Simulation summary

an N dangling bond (backed by two Si) with added F near the interface of Si3N4 on Si(001) (4.4 Å into the amorphous Si3N4 from interface 1) was studied in r2SCAN meta-GGA (remark: one site in one model; shallow levels aren't counted; a lower structure may be missing), where its stable charge state throughout the Si band gap equals 0.00 e.
Within TASK, a regular Hf atom (as a self-trapping site) near the interface of HfO2/SiO2 on Si(001) (model 2) (0.5 Å into the amorphous SiO2 from interface 2, the first interface of SiO2 with HfO2, at a site bonded to 5 O) (remark: one site in one model; shallow levels aren't counted) is found to have a stable charge state throughout the Si band gap of 0.00 e.
Within r2SCAN meta-GGA, a (V_O + 2F) defect near the interface of Si$_{4}$O$_{5}$N$_{2}$ with the Si(001) substrate (4.7 Å into the amorphous Si4O5N2 from interface 1) (remark: one site in one model; shallow levels aren't counted; its depth differs with its charge) is found to have a stable charge state throughout the Si band gap of 0.00 e.
Within HSE06 hybrid DFT, a Si dangling bond (backed by three Si, a centre of the Pb family) with added H near the interface of SiO2 on Si(001) (model 2) (1.1 Å into the Si from interface 1) (remark: one site in one model; shallow levels aren't counted; a lower structure may be missing) is found to have a stable charge state throughout the Si band gap of 0.00 e.